Relaxed structures from a DFT study of an O vacancy near the interface of SiO2 on 4H-SiC(1-100)

They can include metastable forms and reference structures, such as a clean host or a free molecule. Learned potentials proposed many of the starting structures, and made any amorphous part.

A periodic cell (C160H8O137Si224), relaxed in HSE06:
529
Lattice="12.3112 10.0772 0 -12.3112 10.0772 0 -0.1149 0.7693 25.09" pbc="T T T"
Si -4.678 5.172 0.194
Si 4.532 5.279 0.187
C -4.537 7.078 0.205
C 7.77 7.071 0.212
C -7.699 7.193 0.167
C 4.614 7.193 0.168
H -9.272 10.028 0.191
H 3.043 10.027 0.188
Si -4.682 15.243 0.196
Si 4.531 15.356 0.181
Si 1.484 5.294 0.329
C 1.496 7.184 0.252
Si 1.483 15.371 0.328
C 1.496 17.261 0.255
Si -1.559 5.146 0.367
C -1.562 7.038 0.378
Si -1.558 15.222 0.37
C -1.564 17.114 0.384
Si 3.031 2.785 1.133
C -3.155 4.541 1.142
Si -9.248 7.761 1.145
Si -6.138 7.771 1.064
Si 3.063 7.761 1.142
Si 6.173 7.769 1.068
Si 3.032 12.863 1.125
C -3.156 14.618 1.143
C -6.232 14.654 1.062
C 6.081 14.655 1.057
Si -0.012 2.648 1.177
Si -3.121 2.696 1.244
C -0.007 4.535 1.188
C 3.039 4.678 1.197
Si -3.09 7.757 1.21
Si -0.024 7.759 1.196
Si 9.22 7.755 1.216
C -9.263 9.629 1.214
C -0.07 9.638 1.209
C 3.05 9.629 1.211
C -6.138 9.655 1.176
C -3.113 9.653 1.197
C 6.175 9.653 1.179
C 9.198 9.651 1.202
Si -0.011 12.725 1.172
Si -6.211 12.769 1.153
Si -3.122 12.773 1.242
Si 6.104 12.769 1.151
C -0.006 14.612 1.188
C 3.04 14.755 1.193
Si -0.026 17.836 1.2
C -0.071 19.714 1.215
C 1.534 2.086 2.043
Si -7.713 10.279 2.035
Si 4.599 10.279 2.034
C -7.757 12.178 2.014
C 1.536 12.163 2.038
C 4.556 12.179 2.01
C -1.563 2.079 2.088
Si -10.806 10.27 2.058
Si -4.641 10.266 2.103
Si -1.582 10.263 2.108
Si 1.506 10.27 2.053
Si 7.671 10.266 2.107
Si 10.729 10.262 2.115
C -4.674 12.162 2.079
C -1.563 12.157 2.083
C 7.638 12.162 2.081
Si -6.195 5.216 2.88
Si -3.126 5.21 2.926
Si 6.114 5.216 2.883
C -6.156 7.115 2.861
C 3.059 7.137 2.929
C 6.155 7.115 2.865
Si -3.127 15.287 2.927
C 3.058 17.213 2.93
Si -0.024 5.199 2.959
Si 3.049 5.25 2.959
C -3.097 7.106 2.957
C -0.02 7.099 2.953
Si -0.024 15.276 2.959
Si 3.05 15.326 2.956
C -3.098 17.183 2.964
C -0.021 17.176 2.957
Si -1.565 2.701 3.846
Si 1.517 2.704 3.825
C -4.663 4.592 3.808
C -1.58 4.588 3.825
C 1.515 4.594 3.85
C 4.589 4.598 3.812
Si -4.642 7.733 3.818
Si -1.558 7.729 3.844
Si 1.518 7.745 3.832
Si 7.669 7.733 3.824
Si -7.703 7.75 3.79
Si 4.609 7.75 3.791
C -10.808 9.632 3.835
C -7.713 9.639 3.814
C 1.505 9.633 3.829
C 4.6 9.639 3.813
Si -7.738 12.785 3.805
Si -4.656 12.782 3.836
Si -1.565 12.779 3.842
Si 1.519 12.782 3.82
Si 4.575 12.785 3.802
Si 7.656 12.781 3.839
C -4.665 14.669 3.808
C -1.58 14.666 3.823
C 1.517 14.671 3.848
C 4.591 14.676 3.809
Si 1.517 17.821 3.836
C -4.639 9.621 3.855
C -1.57 9.618 3.862
C 7.674 9.621 3.861
C 10.741 9.618 3.869
Si -1.559 17.806 3.85
Si -0.027 0.181 4.734
C -0.026 2.078 4.719
Si -9.261 10.258 4.708
Si -6.184 10.262 4.713
Si -3.104 10.256 4.738
Si -0.026 10.259 4.727
Si 3.052 10.259 4.704
Si 6.128 10.262 4.716
Si 9.208 10.256 4.746
C -9.264 12.155 4.706
C -6.197 12.155 4.694
C -3.108 12.153 4.72
C -0.025 12.156 4.712
C 3.049 12.155 4.702
C 6.115 12.155 4.695
C 9.204 12.153 4.726
Si -4.649 5.222 5.589
Si -1.572 5.221 5.602
Si 1.507 5.223 5.622
Si 4.589 5.224 5.588
C -7.711 7.121 5.577
C -4.64 7.114 5.592
C -1.562 7.111 5.614
C 1.514 7.117 5.613
C 4.6 7.121 5.577
C 7.671 7.115 5.599
Si -4.652 15.301 5.589
Si -1.573 15.299 5.6
Si 1.508 15.3 5.62
Si 4.592 15.301 5.585
C -1.562 17.189 5.621
C 1.513 17.194 5.617
Si -0.034 2.701 6.491
C -3.104 4.59 6.485
C -0.042 4.591 6.502
C 3.052 4.592 6.498
Si -6.175 7.742 6.472
Si -3.101 7.739 6.492
Si -0.029 7.738 6.505
Si 3.06 7.738 6.486
Si 6.135 7.742 6.478
C -9.265 9.627 6.486
C -6.179 9.629 6.481
C -3.096 9.627 6.505
C -0.028 9.626 6.499
C 3.049 9.627 6.481
C 6.133 9.629 6.486
C 9.216 9.627 6.515
Si -9.269 12.778 6.476
Si -6.187 12.778 6.46
Si -3.102 12.779 6.491
Si -0.033 12.78 6.483
Si 3.044 12.779 6.471
Si 6.125 12.778 6.461
Si 9.211 12.778 6.498
C -6.191 14.666 6.466
C -3.108 14.669 6.48
C -0.041 14.669 6.497
C 3.056 14.669 6.493
C 6.123 14.665 6.465
Si -3.101 17.817 6.502
Si -0.029 17.814 6.515
Si 3.059 17.815 6.488
C -0.029 19.701 6.508
C -7.723 12.152 7.326
C -4.647 12.153 7.349
C 4.589 12.151 7.326
C -1.559 2.08 7.404
C 1.496 2.072 7.363
Si -10.806 10.255 7.385
Si -7.721 10.257 7.354
Si -4.639 10.26 7.368
Si -1.558 10.262 7.394
Si 1.508 10.258 7.375
Si 4.59 10.256 7.356
Si 7.672 10.26 7.376
Si 10.755 10.258 7.409
C -1.56 12.16 7.391
C 1.498 12.152 7.354
C 7.664 12.153 7.355
C -6.163 7.112 8.238
C 6.143 7.113 8.246
Si -6.192 15.299 8.232
Si 6.125 15.298 8.23
Si -3.1 5.222 8.263
Si -0.05 5.219 8.284
Si 3.051 5.217 8.284
C -3.097 7.115 8.267
C -0.036 7.113 8.289
C 3.061 7.112 8.272
Si -3.106 15.302 8.257
Si -0.051 15.297 8.28
Si 3.056 15.296 8.277
C -3.097 17.194 8.278
C -0.038 17.188 8.301
C 3.061 17.19 8.274
Si 1.484 2.685 9.132
C -4.654 4.59 9.093
Si -7.685 7.728 9.133
Si -4.634 7.744 9.145
Si 4.621 7.729 9.143
C -7.714 9.612 9.116
C -4.63 9.629 9.137
C 4.595 9.613 9.121
C 7.68 9.63 9.147
Si -7.719 12.779 9.076
Si -4.649 12.782 9.114
Si 1.486 12.769 9.121
Si 4.593 12.779 9.076
Si 7.663 12.781 9.122
C -4.658 14.668 9.089
C 1.491 14.658 9.137
Si -1.556 2.701 9.193
C -1.582 4.596 9.213
C 1.486 4.579 9.151
C 4.606 4.591 9.165
Si -1.578 7.744 9.182
Si 1.513 7.739 9.153
Si 7.674 7.745 9.153
C -10.81 9.618 9.166
C -1.553 9.634 9.171
C 1.502 9.626 9.154
C 10.759 9.625 9.19
Si -1.56 12.785 9.177
C -1.59 14.675 9.196
C 4.61 14.667 9.161
Si -1.576 17.815 9.207
Si 1.512 17.81 9.169
C -9.258 12.118 9.908
C -6.202 12.143 9.948
C 3.052 12.122 9.907
Si -9.249 10.223 10.005
Si 3.059 10.225 10.007
Si -6.181 10.26 9.983
Si -3.095 10.271 10.034
Si 6.127 10.262 9.991
Si 9.216 10.267 10.049
C 6.107 12.145 9.955
C -3.117 12.153 10.009
C 9.195 12.15 10.02
C -0.013 2.073 10.12
Si -0.022 10.269 10.08
C -0.017 12.174 10.101
Si -0.022 20.31 10.113
Si -4.661 5.231 10.837
Si -4.668 15.307 10.833
Si 1.479 5.23 10.915
C -7.633 7.112 10.912
C -4.625 7.13 10.928
C 1.518 7.122 10.93
C 4.664 7.112 10.93
C 7.675 7.13 10.935
Si 1.486 15.301 10.9
C 1.532 17.186 10.943
Si 4.645 5.217 10.974
Si -1.594 5.252 11.017
C -1.598 7.147 10.988
Si -1.608 15.317 10.996
Si 4.65 15.297 10.968
C -1.607 17.208 11.016
Si -9.277 12.77 11.604
Si 3.033 12.781 11.602
C 3.031 4.582 11.735
C -6.171 9.676 11.748
Si -6.245 12.75 11.698
Si 6.063 12.754 11.706
C 3.036 14.667 11.73
C -3.191 4.56 11.779
Si 3.108 7.696 11.772
Si -6.129 7.803 11.821
Si -0.03 7.76 11.805
Si 6.173 7.807 11.829
C -9.232 9.567 11.784
C 3.072 9.571 11.792
C -3.091 9.695 11.821
C 6.134 9.681 11.757
C 9.219 9.69 11.837
Si -3.106 12.757 11.779
Si 9.21 12.758 11.79
C -6.107 14.622 11.84
C -3.2 14.631 11.768
C 6.207 14.626 11.843
Si 3.13 17.776 11.756
Si -0.013 2.742 11.927
C -0.047 4.641 11.925
Si -3.134 7.819 11.862
C -0.017 9.626 11.877
Si -0.019 12.84 11.918
C -0.056 14.732 11.895
Si -0.023 17.726 11.92
Si -3.145 17.89 11.872
C -0.018 19.646 11.931
Si -7.715 10.278 12.638
Si 4.588 10.288 12.648
C 1.606 12.142 12.642
C -7.795 12.167 12.579
C -4.71 12.197 12.621
C 4.507 12.18 12.589
C 7.6 12.2 12.627
C 1.616 2.04 12.65
C -1.576 2.074 12.713
Si -10.737 10.207 12.69
Si 1.567 10.233 12.685
Si -4.662 10.332 12.653
Si 7.646 10.335 12.661
C -1.58 12.166 12.701
Si -1.552 10.293 12.771
Si 10.761 10.277 12.796
O -3.619 4.942 13.13
O -3.62 15.02 13.12
O 3.278 6.92 13.223
O 3.347 17.028 13.211
O -0.074 7.098 13.305
Si 2.984 5.33 13.437
O -5.914 7.509 13.449
Si 2.98 15.453 13.418
O 6.389 7.514 13.458
O -3.333 7.568 13.492
Si -5.16 14.521 13.498
Si 7.151 14.523 13.504
Si 0.056 15.807 13.479
O -3.338 17.647 13.507
Si 0.08 5.503 13.609
H -1.644 2.464 13.737
H -1.649 12.552 13.727
O 2.127 2.513 13.931
O 2.097 12.645 13.918
O -4.995 12.912 13.858
O 7.314 12.913 13.864
H -7.671 9.83 14.044
H 4.631 9.837 14.053
Si -8.546 12.853 14.112
Si 3.737 12.885 14.113
O 1.523 15.503 14.097
O 1.561 5.242 14.181
O -10.553 9.707 14.221
O -4.696 9.732 14.169
O 1.727 9.743 14.22
O 7.609 9.737 14.178
O 3.995 4.401 14.31
Si -4.642 8.107 14.319
Si 7.659 8.112 14.33
O -1.507 9.814 14.337
O 3.946 14.511 14.326
O 10.805 9.819 14.373
O -5.698 5.122 14.832
O -0.918 5.088 14.806
O -5.697 15.2 14.824
O -0.91 15.478 14.762
O -8.103 12.172 15.481
O 4.174 12.196 15.48
O 2.786 7.775 15.749
Si 1.761 9.04 15.671
Si 1.776 19.08 15.669
O 2.804 17.821 15.752
O -4.627 7.842 15.913
O 7.665 7.853 15.924
Si -1.13 9.476 15.877
O 0.24 18.596 15.921
Si -1.118 19.499 15.898
O 0.231 8.593 15.982
O -1.219 13.319 16.324
Si -0.927 14.918 16.292
Si -0.956 4.686 16.371
O 5.082 6.435 16.444
Si -6.199 15.258 16.354
Si 6.12 15.251 16.365
O -1.271 3.1 16.459
O -7.215 6.427 16.468
O -2.346 8.759 16.634
O -2.343 18.779 16.632
O -0.811 10.825 16.682
Si -8.309 7.539 16.838
Si 3.994 7.554 16.823
O -10.025 10.097 16.759
O 2.294 10.134 16.751
O 11.559 10.702 16.789
Si -8.097 12.931 16.911
Si 4.205 12.948 16.912
O 5.507 13.875 16.95
O -6.815 13.887 16.953
O 2.97 3.866 17.1
O 0.47 4.933 17.135
O -2.156 5.458 17.104
O -7.677 9.04 17.087
O 4.633 9.052 17.076
O 2.986 13.99 17.101
O 0.501 15.12 17.077
O -2.149 15.592 17.096
O -4.854 5.28 17.211
Si -3.797 8.382 17.235
Si 8.507 8.378 17.244
O -4.854 15.366 17.189
Si -0.613 12.234 17.37
Si -0.591 2.04 17.471
O 0.954 2.435 17.722
Si -8.708 10.162 17.716
Si 3.607 10.177 17.711
O 0.932 12.603 17.658
Si 1.55 3.936 17.842
Si 1.547 14.094 17.804
O -8.117 11.659 17.919
O 4.191 11.677 17.92
Si -3.501 5.548 17.996
O -4.553 9.648 17.966
O 7.781 9.662 17.972
Si -3.503 15.636 17.981
O 3.275 7.133 18.215
O 3.27 17.203 18.226
O -3.626 7.157 18.318
O -3.655 17.236 18.334
O -1.289 12.299 18.834
O -1.261 2.137 18.928
O -3.442 4.386 19.141
O -3.452 14.465 19.117
O -9.103 9.617 19.19
O 3.216 9.623 19.183
O 1.806 14.486 19.348
O 1.824 4.347 19.377
Si -4.314 10.223 19.499
Si 8.01 10.227 19.511
Si -8.973 8.04 19.563
Si 3.346 8.046 19.553
O -2.747 9.801 19.631
O 9.578 9.813 19.651
O -4.44 11.885 19.77
O 7.881 11.887 19.789
O -7.502 7.79 20.169
O 4.816 7.791 20.158
Si -3.766 13.353 20.286
Si 8.552 13.353 20.311
O -0.612 8.192 20.354
Si -1.033 12.284 20.439
O -0.617 18.275 20.366
Si -1.03 2.186 20.529
O 2.084 7.654 20.453
O -5.315 9.34 20.477
O 7.003 9.337 20.476
O 2.077 17.727 20.463
Si -1.639 9.408 20.735
Si 1.204 14.455 20.847
Si -1.645 19.481 20.768
Si 1.213 4.362 20.872
O 0.196 13.198 20.938
O 0.196 3.114 21.006
O 0.41 5.767 21.046
O -0.777 10.768 20.959
O -2.402 12.9 21.031
O -2.406 2.827 21.079
Si 0.62 7.376 21.065
Si -6.208 8.09 21.08
Si 6.107 8.087 21.077
O 11.522 10.752 21.066
O 0.392 15.85 21.057
Si 0.612 17.455 21.076
O -5.379 6.703 21.252
O 6.933 6.699 21.255
O -4.522 14.282 21.42
O 7.786 14.288 21.432
O 2.416 14.244 21.94
O 2.432 4.161 21.954
O -2.601 9.009 21.964
O 9.682 8.989 21.971
Si -4.507 5.674 22.166
Si -4.511 15.739 22.166
O -3.071 6.458 22.349
O -3.073 16.517 22.36
O -6.821 8.363 22.543
O 5.486 8.361 22.537
O 0.638 7.91 22.576
O 0.631 17.991 22.586
Si -2.922 7.916 23.077
O -9.373 8.98 23.142
O 2.939 8.983 23.143
Si -2.934 17.975 23.088
Si 2.74 4.515 23.504
Si 2.733 14.595 23.492
Si -7.836 8.94 23.633
Si 4.477 8.938 23.632
O -4.985 5.484 23.717
Si 1.409 8.798 23.66
O -11.543 10.309 23.711
O 0.761 10.305 23.7
O -4.991 15.55 23.718
Si 1.41 18.877 23.666
O 4.09 5.423 23.768
O -7.343 10.502 23.762
O 4.973 10.499 23.763
O 4.084 15.503 23.761
O 1.457 5.426 23.922
O 8.006 8.241 23.931
O -4.294 8.253 23.925
O 10.496 10.947 23.921
O -4.662 10.982 23.883
O -1.818 10.951 23.914
O 7.653 10.977 23.886
O 1.453 15.506 23.919
H -1.624 5.501 24.046
H -1.624 15.579 24.049
O -1.652 8.121 24.066
O -1.662 18.193 24.07
Si -0.327 1.038 24.59
O 2.857 3.269 24.577
Si -0.329 11.116 24.583
Si -6.136 11.199 24.576
Si 6.179 11.196 24.578
Si -3.24 11.287 24.623
Si 9.074 11.284 24.629
O 2.854 13.35 24.567
O -0.092 2.654 24.789
O -0.092 12.731 24.785
O -6.349 12.805 24.765
O 5.968 12.803 24.765
O -3.228 12.906 24.833
O 9.085 12.903 24.836
